First-principles data

WMo2 intermetallic (Fmmm) by rVV10 (remark: doubtful: it includes the strain energy of another functional's geometry) -> E_form 0.01 eV per atom
CoNiTa4 intermetallic (P4/mmm), 1:1 superlattice by SevenNet-0 (machine-learned potential) -> polycrystalline shear modulus in the Voigt-Reuss-Hill approximation 20.03 GPa, Young's modulus E in the Hill approximation 57.91 GPa
PdNiGe2 (Pmn21) by DFT (LDA) -> density of states within about 0.4 eV of the Fermi energy 0.331 states/eV per atom
RbCaYTe3 (Cmcm) by MACE-MPA-0 (machine-learned potential) -> B_0 14 GPa
Re6GaIr (P4/nmm), 2 + 2 superlattice by DFT-r2SCAN -> density of states within about 0.4 eV of the Fermi energy 0.821 states/eV per atom
SnMoNi6 intermetallic (Pmm2), 1:1 superlattice by DFT-PBEsol -> D_calc 9.880 g/cc, avg. NN distance r_NN 2.496 angstrom, lattice parameter a 4.191 angstrom, unit-cell edge length b 5.108 angstrom, c-axis lattice parameter 4.450 angstrom, average distance from Mo to its 12 nearest neighbors 2.551 angstrom
C2 N2 Nb2 Ta1 V1 (Pm), 1:1 superlattice by DFT (LDA) -> density of states within about 0.4 eV of the Fermi energy 0.558 states/eV per atom
In1 N2 P1, two-dimensional structure, bilayer, parallel stacking, N over N by DFT (LDA) (remark: doubtful) -> electron work function 4.40 eV